Calculated properties

formula, system, method, compression modulus [GPa], observed
fluorite-type SrF2, relaxed from Pnma, GGA-PBEsol, 74, "bulk modulus = 70.09 GPa (fluorite, 298 K, isothermal, ultrasonic pulse)"